First-principles data

Q: What does HSE06 hybrid DFT give for rhombohedral KNbO3 ((11-20) in-plane biaxial strain of +2.4%, no out-of-plane cell relaxation)?
A: The calculated VBM–CBM gap is 3.9 eV.

Q: What does r2SCAN meta-GGA give for HfRu2Ga in P4/mmm?
A: The heat of formation is -0.7 eV atom⁻¹.

Q: What does r²SCAN+D3(BJ) give for trigonal Ca2VI6 in P-31m?
A: The max. Γ phonon freq. (computed cell) is 211.9 cm-1 and the maximum local spin moment is 2.803 μB.

Task: estimate the DFT-LDA result for tetragonal Ru2Ni in I4/mmm.
Answer: DOS within ~0.2 eV of E_F 1.216 states/eV per atom and average Fermi velocity 3.735 10⁵ m/s

Task: estimate the rVV10 result for trigonal Ge4SSe7 in P3m1.
Answer: elastic constant C33 27.34 GPa, elastic constant C44 7.55 GPa and Poisson's ratio (Hill) 0.327

Task: estimate the r2SCAN meta-GGA result for wolframite-type ScNbO4 in P2/c (uniaxial strain ∥ [001]: +2%, transverse dimensions constant).
Answer: strain energy 4.405 meV per atom and uniaxial stress (+ tensile, − compressive) 5.997 GPa

Q: What does r2SCAN meta-GGA give for cubic Au7Sn in Fm-3m?
A: The DOS within ~0.2 eV of E_F is 0.276 states/eV per atom.

Q: What does PBEsol+DMFT give for CaCoOS in Cmc21 (+3% shear strain between [010] and [100])?
A: The largest paramagnetic-state d-shell local moment at long times is 2.781 μB and the maximum instantaneous local moment of a d shell is 2.825 μB.

Q: What does DFT-LDA give for triclinic AuN2Te in P-1?
A: The calculated VBM–CBM gap is 0.9 eV.

Task: estimate the PET-OMat-S (machine-learned potential) result for trigonal CV2 in P-3m1 (remark: without LO-TO splitting).
Answer: highest phonon wavenumber at q = 0 (without LO–TO splitting) 661 cm-1

Task: estimate the WC result for trigonal MgBe2As2 in P-3m1.
Answer: calculated minimum direct band gap 2.379 eV

Q: What does DFT (PBEsol) give for Ba2LaFeO6 in Fm-3m (on the lattice of Ba2ScFeO6)?
A: The lowest optical-branch frequency at the BZ center (negative for an imaginary mode) is -86.02 cm-1.